compound	case	theory	remark	result
Pt(MeCp)Me3 adsorbed on GaN(0001), with NH2 on three in four of the top Ga atoms and NH3 on the rest	coverage 0.95 per nm², intact	r²SCAN+rVV10	the slab has an unscreened polarization field	deformation energy of the surface 0.01 eV; deformation energy of the adsorbate 0.02 eV; interaction energy of the deformed adsorbate and surface -0.64 eV; nonlocal dispersion term of the adsorption energy -0.44 eV
SiH(NMe2)3 adsorbed on bare TiN(111), ending in Ti	coverage 1.08 per nm², intact	r²SCAN+rVV10	the slab's magnetism is unchecked; the slab's magnetism is probably much exaggerated; at best metastable, as a reacted form is lower in r2SCAN+rVV10	deformation energy of the surface 0.16 eV; deformation energy of the adsorbate 3.24 eV; interaction energy of the deformed adsorbate and surface -5.36 eV; nonlocal dispersion term of the adsorption energy -1.01 eV
HCOOH on the hydroxylated (001) facet of monoclinic-phase HfO$_2$ bearing 7.6 bridging OH nm⁻²	coverage 0.95 per nm², intact	r²SCAN+rVV10	at best metastable, as a reacted form is lower in r2SCAN+rVV10	deformation energy of the surface 0.36 eV; deformation energy of the adsorbate 0.22 eV; interaction energy of the deformed adsorbate and surface -1.87 eV; nonlocal dispersion term of the adsorption energy -0.23 eV; zero-point energy change on adsorption 0.05 eV; highest harmonic wavenumber of the adsorbate 3068 cm-1
PH$_3$ adsorbed on AlN(10$\bar{1}$0) with one OH on each top Al and one H on each top N	coverage 1.08 per nm², intact	r²SCAN+rVV10	the surface is metastable, as it has a lower form	deformation energy of the surface 0.02 eV; deformation energy of the adsorbate 0.00 eV; interaction energy of the deformed adsorbate and surface -0.33 eV; nonlocal dispersion term of the adsorption energy -0.16 eV; zero-point energy change on adsorption 0.05 eV; highest harmonic wavenumber of the adsorbate 2412 cm-1